First-principles data

Task: estimate the r²SCAN result for Cl diffusion along the Σ3 (112)[1-10] symmetric tilt grain boundary in bcc Mo (remark: this method missed its lab check).
Answer: energy difference between substitutional Cl and the most stable state of Cl there 0.00 eV and ΔE_int for Cl (interstitial or interstitialcy, relative to the most stable Cl state there) 1.30 eV